First-principles data

We ran r2SCAN+rVV10 on HfPtSSe3 in No. 156 (1.5 GPa) (remark: without LO-TO splitting) and found that its highest optical phonon frequency at Γ is 310 cm⁻¹. We ran GGA-PBEsol on ScAlN2 in R3m (+2% biaxial strain in the (0001) plane) (remark: without LO-TO splitting) and found that its highest optical phonon frequency at Γ is 671 cm⁻¹. When MgHgZn2S4 in No. 160 is calculated with GGA-PBEsol (remark: without LO-TO splitting), the highest optical phonon frequency at Γ is 376 cm⁻¹. We ran PET-OMAD-S+D3(BJ) (machine-learned potential) on MgGa4As4Se in No. 160 (remark: without LO-TO splitting) and found that its highest optical phonon frequency at Γ is 345 cm⁻¹. We ran PET-OMat-S (machine-learned potential) on ordered AlP0.5As0.5 in No. 166 (+1.6% (0001) biaxial strain) (remark: without LO-TO splitting) and found that its highest optical phonon frequency at Γ is 319 cm⁻¹. When Ag2CuAsS4 in No. 121 is calculated with DFT-LDA (remark: without LO-TO splitting), the highest optical phonon frequency at Γ is 333 cm⁻¹. We ran r2SCAN+D3(BJ) on HfSe2 in No. 166 (1 GPa) (remark: without LO-TO splitting) and found that its highest optical phonon frequency at Γ is 224 cm⁻¹. When CuInGe in F-43m is calculated with PET-OMAD-S (machine-learned potential) (remark: without LO-TO splitting), the highest optical phonon frequency at Γ is 169 cm⁻¹.